With r2SCAN+rVV10, we obtain for YGaBr (P-3m1) a mean atomic volume of 26 Å³/atom.